Computed values

Task: estimate the RPBE + transition-state theory with r²SCAN vibrations result for complex of one Al atom on an Cu site and one Cu vacancy in Cu3Al (space group Pmmn) (a < b setting) (remark: the same calculation in r2SCAN missed its lab check on diffusion in compounds; a lower path may exist).
Answer: log10 Dd ∥ c (defect diffusivity in cm²/s, T = 300 °C) -9.4

Q: What does transition-state theory on ωB97M-V//r²SCAN+rVV10 give for TiCl4 adsorbed on a full inhibitor layer of butanethiol (bound by BuSH + OH* → C4H9S* + H2O; 2.7 per nm²) on amorphous TiO2 surface with an OH density of 4.1 nm⁻² (lateral cell area 1.46 nm², under 10 Pa of gas) (remark: not checked against measurements; one patch of a glass that a learned potential made; with estimated vibrations)?
A: The common logarithm of the fraction of sites occupied by the intact molecule at equilibrium at 250 °C, disregarding reactions is 0.0.

Task: estimate the r²SCAN+rVV10 result for thiophene adsorbed on amorphous SiO2 with 2.1 OSiMe3 and 2.1 OH per nm² (coverage 0.69 per nm², intact) (remark: one small patch, and a learned potential made the glass; the surface is metastable, as it has a lower form).
Answer: d_min(S_ads···O_surf), nonbonded 3.31 Å

Q: What does harmonic transition-state theory on r²SCAN+rVV10//rev-vdW-DF2 give for Mo(CH2CHCH2)4(a) → Mo(CH2CHCH2)3(CH2CHCH)(a) + H(a) on the Mo(110) facet (remark: the same calculation in rev-vdW-DF2 missed its lab check on barriers; the barrier may be too low, as DFT didn't follow the whole path)?
A: The log₁₀ of the forward rate constant kf (s⁻¹) at 200 °C is 6.5, the log₁₀ of the forward rate constant kf (s⁻¹) at 300 °C is 7.6, the log₁₀ of the forward rate constant kf (s⁻¹) at 400 °C is 8.4, the common logarithm of the rate constant of the back reaction in s⁻¹ per site, at 300 °C and unit coverages is -33.4 and the log10 of the reactive sticking probability at 300 °C is 0.0.

Q: What does ωB97M-V/SMD//B3LYP-D4 give for the wet-etch step in which H2SO4 in water breaks the Si-O bond of the SiO2 cluster model Si(OSiH3)(OH)2-OSiH3 (associative mechanism, 3 additional explicit waters, preformed etchant complex at 1 mol/L) (remark: this method missed its lab check)?
A: The relative Gibbs energy of the pre-reactive complex (25 °C, separated reactants as zero) is 15.1 kJ/mol, the free energy of TS1 with respect to the isolated reactants at 25 °C (Si–O formation with 2 H transfers) is 70.3 kJ/mol, the relative Gibbs energy of the intermediate adduct (25 °C, separated reactants taken as zero) is 63.8 kJ/mol, the Gibbs energy at 25 °C of the second transition state, where the silicon–oxygen bond breaks, referenced to infinitely separated reactants is 69.2 kJ/mol and the Gibbs free energy of the product complex relative to the separated reactants at 25 °C is 38.7 kJ/mol.

Task: estimate the transition-state theory on r²SCAN+rVV10 result for the reaction HfCp(NMe2)3 → C11H22HfN3* + H* (by C-H scission; HfCp(NMe2)3 = (cyclopentadienyl)tris(dimethylamido)hafnium) at a full inhibitor layer of acetic acid (bound by AcOH → C2H3O2* + ½ H2; 7.6 per nm²) on pristine Ru(0001) (lateral cell area 1.57 nm², under 10 Pa of gas) (remark: not checked against measurements; from a constrained structure, not a true saddle; the inhibitors move aside, over an unknown barrier; with estimated vibrations).
Answer: Arrhenius activation energy of the surface reaction starting from the adsorbed state at 250 °C 4.17 eV, log10 of the pre-exponential factor for the reaction from the adsorbed state in s⁻¹ at 250 °C 8.4, decadic logarithm of the rate coefficient in s⁻¹ for reaction out of the adsorbed state at 250 °C -31.8 and log10 of the reactive uptake coefficient at 250 °C -46.3

Q: What does PBEsol ΔSCF on r²SCAN+rVV10 geometries give for an Al atom (bonded to 3 C, and to N of the surface) of intact adsorbed AlMe3 on AlN(0001) with 75% NH2 and 25% NH3 on the top-layer Al sites (areal coverage of 1.00 per square nanometer) (remark: its lab check passed, but had no case like this; the slab has an unscreened polarization field; the slab's own field lowers the top's lines by roughly 0.55 eV against the substrate's)?
A: The XPS chemical shift of Al 2p3/2 from the substrate component is -1.06 eV.

Q: What does ωB97M(2)//PBE0-D3(BJ) give for the gas-phase reaction BMe2I → BMeI + Me (remark: not checked against measurements)?
A: The bond-breaking enthalpy at 298 K is 440.4 kJ/mol.

Q: What does transition-state theory on r²SCAN+rVV10 give for the reaction CH3* + H* → CH4(g) (recombinative desorption) at the two atoms of one dimer (In-CH3 and P-H) on otherwise clean InP(001)-2×4 with mixed dimers (2.77 nm² cell) (remark: this method missed its lab check on barriers)?
A: The common logarithm of the reaction rate constant over the barrier (s⁻¹) at T = 400 °C is 1.6, the common logarithm of the reaction rate constant over the barrier (s⁻¹) at T = 550 °C is 3.7 and the common logarithm of the reaction rate constant over the barrier (s⁻¹) at T = 700 °C is 5.1.

Q: What does HSE06 on r²SCAN geometries give for an In atom (neighbours O at 2.06, 2.10, 2.10, 2.18 and 2.21 Å; nearest metal In at 3.17 Å; 4.57 Å from the defect) at an O vacancy (charge +1; the missing O was bonded to 2 In and 1 Ga; nearest metals In at 1.9 Å, In at 2.0 Å, Ga at 2.6 Å, Ga at 2.7 Å and In at 3.5 Å) in amorphous InGaZnO4 (remark: not checked against measurements; a learned potential made the glass; this method's Ga and In couplings were 30 to 70% too small in two measured radicals; the isotropic part lacks core polarization)?
A: The Fermi contact term for ¹¹⁵In is 27.3 MHz, the smallest-magnitude eigenvalue of the In-115 hyperfine matrix is 26.6 MHz, the principal ¹¹⁵In hyperfine coupling constant of intermediate magnitude is 26.7 MHz and the principal value of A(¹¹⁵In) with the largest magnitude is 28.6 MHz.

Q: What does LAK give for CsTe2O6 (space group Fd-3m) (relaxed using the r2SCAN functional) (remark: its Fermi surface is small, so slight doping could change this greatly)?
A: The specific Sharvin conductance, (001) plane is 0.0420 ×10¹⁵ S/m², the specific Sharvin conductance, (110) plane is 0.0463 ×10¹⁵ S/m² and the specific Sharvin conductance, (111) plane is 0.0482 ×10¹⁵ S/m².

Q: What does LAK on r²SCAN geometries give for a Zn atom (bonded to 4 O at 1.90 to 2.07 Å) in amorphous 2:1:2 indium-gallium-zinc oxide (defect-free, melt-quenched sample 4) (remark: such values missed their lab check; a learned potential made the glass)?
A: The electric quadrupole interaction constant C_Q(⁶⁷Zn) is -24.0 MHz.